crystal, space group, case, functional, result
Gd2Cl3, C2/m, at 600 K, r2SCAN+rVV10, phonon thermal conductivity along the a axis 1.1 W m⁻¹ K⁻¹; b-direction phonon thermal conductivity kph 2.6 W m⁻¹ K⁻¹; lattice thermal conductivity along the c axis 0.99 W m⁻¹ K⁻¹
K3LiIrO4, C2/c, -, DFT-r2SCAN, mean onsite force constant of the potassium atoms 44 N/m; mean onsite force constant of the lithium atoms 102 N/m; mean onsite force constant of the iridium atoms 525 N/m; mean onsite force constant of the oxygen atoms 181 N/m